Simulation summary

## 3C-carborundum in F4̄3m, #216, nickel interstitial defect, charge +1, 1 unpaired electron
HSE06 (partly with r²SCAN force constants) + T-matrix results
remark: not checked against measurements; the defect's scattering is probably a little low; a charged defect's resonance can depend on the cell's size; leaves out scattering by the defect's spin or reorientation
lowest resonant phonon-scattering frequency (sharp or broad, from the scattering phase shifts): 4.0 THz